First-principles data

| crystal | symmetry | system | measured | theory | remark | result |
|---|---|---|---|---|---|---|
| TaTiCN | #166 | - | - | PET-OMAD-S (machine-learned potential) | - | volume 10.2 Å³ per atom |
| CSi$_{9}$ | #44 | - | - | HSE06 | doubtful | computed electronic band gap 0.39 eV |
| Bi$_{3}$CuO$_{6}$ | #10 | - | - | MACE-MPA-0 (machine-learned potential) | - | lowest zone-centre optic mode frequency (negative when imaginary) 49.90 cm-1 |
| Ag$_{2}$CaSeTe | #156 | - | - | TASK | - | m$_{e}$* 0.20 m_e |
| TaTi$_{2}$Sb | #123 | - | - | r2SCAN | - | product of resistivity and electron mean free path in the ab plane 14.62 10⁻¹⁶ Ω m²; c-axis resistivity scaling figure of merit (ρ$_{0λ}$) 11.80 10⁻¹⁶ Ω m² |
| BiOsBa$_{2}$O$_{6}$ | #148 | uniaxial [1$\bar{1}$00] strain of -1.5% | - | SOGGA | not the ground state | largest on-site spin moment 1.978 μB |
| Bi$_{2}$PbS$_{4}$ | #166 | - | Bi2PbS4 (galenabismuthite, Pnma): density = 7.04 g/cm³ (298 K, specific gravity) | r²SCAN+rVV10 | - | ρ$_{calc}$ 6.837 g/cc; ⟨d$_{NN}$⟩ 2.822 Å; lattice parameter a 4.061 Å; unit cell dimension c 38.43 Å; average nearest-neighbor distance at the 6-coordinate Pb site 2.945 Å |
| Al$_{3}$Ga$_{2}$AgMg$_{3}$ | #189 | - | - | PBEsol | - | volume 18.2 Å³ per atom |
| RuGe$_{2}$ | #12 | - | - | HSE06 | - | polycrystalline shear modulus in the Voigt-Reuss-Hill approximation 117.3 GPa; Young's modulus (Voigt–Reuss–Hill average) 286.4 GPa; Poisson's ratio (Hill) 0.220; polycrystalline P-wave velocity 6.058 km s⁻¹; v$_{t}$ (polycrystal) 3.628 km s⁻¹; elastic-constant Debye temperature T$_{D}$ 481.4 K |
| WGe$_{5}$C$_{6}$ | #21 | - | - | r²SCAN+SOC | - | volume 12.4 Å³ per atom |
| AlRhW$_{2}$ | #139 | - | - | vdW-DF-cx | - | E$_{form}$ -0.18 eV/atom |
| LaAgSb | P63/mmc | - | - | LDA | - | E$_{form}$ -0.77 eV/atom |